First-principles data

amorphous Si3N4 (4.3 NH2 and 4.3 NH per nm²) relative to amorphous SiO2 (4.1 OH per nm²), initial uptake of Mo(C6H6)2 with no inhibitor, precursor at 10 Pa
functional: transition-state theory on optB88-vdW//r2SCAN+rVV10 (no better than guessing on published processes)
remark: r2SCAN+rVV10 missed its lab check on sticking probabilities; first steps on ideal surfaces, not a film's selectivity; one patch of a glass that a learned potential made; the limits are for a further step that takes 1 s or no time; the slab has a lower form; this approach missed its lab check on selectivity; uptake on Si3N4 may be too low; uptake on SiO2 may be too low
lower limit of log10 of the uptake rate on Si3N4 over that on SiO2 at 150 °C: -17.5
lower limit of log10 of the uptake rate on Si3N4 over that on SiO2 at 250 °C: -14.5
lower limit of log10 of the uptake rate on Si3N4 over that on SiO2 at 350 °C: -12.3
upper estimate of the log10 relative uptake rate, Si3N4 versus SiO2, at 150 °C: -11.6
upper estimate of the log10 relative uptake rate, Si3N4 versus SiO2, at 250 °C: -6.9
upper estimate of the log10 relative uptake rate, Si3N4 versus SiO2, at 350 °C: -3.7